Formula & System & Functional & Remark & ΔBE(Ga 2p) relative to the Ga mean in the defect-free film [eV] \\
\hline
amorphous mixed oxide of indium, gallium and zinc in the atomic proportions 1:1:4 & Ga atom (neighbours O at 1.83, 1.84 and 1.84 Å; H at 1.65 Å; nearest metal Zn at 2.88 Å; 1.65 Å from the defect) at an O vacancy holding one H (charge -1; as H on metal; the missing O was bonded to 1 Ga and 2 Zn; nearest metals Ga at 1.9 Å, Zn at 2.0 Å, Zn at 2.5 Å, Zn at 3.5 Å and Zn at 3.6 Å) & LAK ΔSCF on r2SCAN geometries & not checked against measurements; a learned potential made the glass; metals trap two of the electrons, and in HSE06 such forms are almost never as stable as charge +1; includes a lasting rearrangement of the glass; without the cell's charged background, about 0.2 eV higher per unit of positive charge & 0.13 \\